Simulation summary

HSE06 run on an O vacancy with added F near the interface of amorphous HfO2 on amorphous In3GaZn2O8, 1.2 Å into the amorphous In3GaZn2O8 from interface 1 (remark: one site in one model; the defect moves or rebonds away from this site; a lower structure may be missing; not checked against measurements) finished: binding energy of F relative to interstitial F at 5.4 Å into the amorphous In3GaZn2O8, positive for bound, EF at the a-In3GaZn2O8 VBM = 1.99 eV, F binding energy relative to interstitial F 5.4 Å into a-In3GaZn2O8, positive if bound, EF at midgap of a-In3GaZn2O8 = 1.99 eV